First-principles data

r²SCAN run on cubic Mn2ZnAl [Fm-3m] finished: largest atomic magnetic moment = 3.53 Bohr magnetons, μ_0M_s = 1.43 T, absolute spin polarisation at the Fermi level = 39 %, energy by which FM order is favored over the best competing order = 12 meV per magnetic atom
r2SCAN+U+rVV10 run on monoclinic CoMoF7 [P2_1] finished: mass per unit volume = 4.27 g/cc, formation energy with respect to competing phases = 60 meV per atom
PBEsol run on trigonal Mg6Ti8N7 [P-3m1] finished: net magnetic moment μ = 0.0 μB per atom
r2SCAN+DMFT at 600 K with a fixed double counting run on thiospinel nickel cobalt sulfide, double counting: fixed, bands: r2scan, kelvin: 600 finished: relative DMFT spectral weight of the magnetic ions at the poorer gap edge (taken as 0 for no gap or a gap set by a wide band) = 0.00 %
r²SCAN run on triclinic Mg2TiNbO5N [P-1], (-113) face finished: ionization potential = 6.2 eV
r²SCAN run on triclinic Li5NbO4 [P-1] finished: mass per unit volume = 3.34 g/cc, formation energy with respect to competing phases = 67 meV per atom, E_coh = 4.73 eV atom⁻¹
the RPA on formation and cohesion (on r2SCAN's orbitals) run on orthorhombic LiSc2O3 [Cmmm] finished: E_f (RPA) = -3.19 eV atom⁻¹, cohesive energy E_coh from ACFDT-RPA = 5.97 eV atom⁻¹
r²SCAN run on RuOs2O6 [P42/mnm] finished: electronic density of states at the Fermi level N(E_F) = 0.386 per eV per atom
r2SCAN+rVV10 run on monoclinic Cr4Sb2P3 [P2_1/m] finished: largest atomic magnetic moment = 3.22 Bohr magnetons, μ_0M_s = 0.00 T, absolute spin polarisation at the Fermi level = 0.00 %, energy by which FM order is favored over the best competing order = -68 meV per magnetic atom
r²SCAN run on cubic K4FeTe3 [P2_13] finished: atomic volume = 39 Å^3/atom
r2SCAN+U run on triclinic tetratitanium heptoxide [P1] finished: largest atomic magnetic moment = 0.62 Bohr magnetons, μ_0M_s = 0.00 T, energy by which FM order is favored over the best competing order = -2 meV per magnetic atom
r2SCAN+rVV10 run on orthorhombic Ru2P2Se [Cmmm] finished: net magnetic moment μ = 0.0 μB per atom
a learned potential, on a structure that the potential relaxed and DFT didn't run on triclinic Pd2Sn2S15 [P1] finished: V_MLIP (MLIP-relaxed geometry, not DFT-relaxed) = 23.41 Å^3/atom, MLIP formation energy (MLIP-relaxed structure, no DFT relaxation) = -0.217 eV atom⁻¹, MLIP energy above competing phases (MLIP-relaxed structure, no DFT relaxation) = 52 meV per atom
r2SCAN+rVV10 run on tetragonal Bi2IrTe5 [I4/mmm] finished: net magnetic moment μ = 0.0 μB per atom
r2SCAN+rVV10 run on orthorhombic BiRh3S6 [P2_12_12_1] finished: net magnetic moment μ = 0.0 μB per atom
r2SCAN+U run on monoclinic Co4VO6(PO4) [C2] finished: calculated energy band gap = 1.6 eV
r²SCAN run on tetragonal NiInGe [P4/nmm] finished: mass per unit volume = 7.89 g/cc, formation energy with respect to competing phases = 27 meV per atom, E_coh = 3.80 eV atom⁻¹, electronic density of states at the Fermi level N(E_F) = 0.33 per eV per atom
r2SCAN+rVV10 run on triclinic MgSe3 [P-1], no spin finished: atomic volume = 24 Å^3/atom
r2SCAN+U run on tetragonal CrVWO6 [P-42_1m] finished: atomic volume = 11 Å^3/atom
r2SCAN+rVV10 run on hexagonal tantalum arsenide [P-6m2] finished: E_f = -0.7 eV atom⁻¹
r²SCAN run on rhombohedral zinc orthoborate [R-3c] finished: calculated minimum direct band gap = 2.55 eV
r²SCAN run on tetragonal FeCoIrPt [P4_2/mmc] finished: net magnetic moment μ = 0.0 μB per atom
r²SCAN run on rhombohedral Cu3GaO3 [R-3m] finished: E_f = -1.0 eV atom⁻¹
rev-vdW-DF2 run on MgTiS2Cl2 [P-3m1] finished: net magnetic moment μ = 0.0 μB per atom